Simulation summary

## amorphous indium gallium zinc oxide with an atomic ratio of In:Ga:Zn = 1:4:1, Ga atom (bonded to 4 O; 3.98 Å from the defect) at an O vacancy (charge 0; the missing O was bonded to 1 In and 2 Ga; nearest metals Ga at 1.8 Å, In at 1.8 Å, Ga at 2.6 Å, Ga at 3.3 Å and Ga at 3.3 Å)
HSE06 on r2SCAN geometries results
remark: such values missed their lab check; a learned potential made the glass
gallium-71 quadrupolar coupling C_Q: 19.7 MHz

## the reaction NH3* + F* → NH2* + HF* on Si-terminated Mo5Si3(110)
harmonic transition-state theory on optB88-vdW//rev-vdW-DF2 results
remark: the same calculation in rev-vdW-DF2 missed its lab check on barriers
log10 of the reverse reaction rate per site in s⁻¹ at unit coverages and 300 °C: 7.0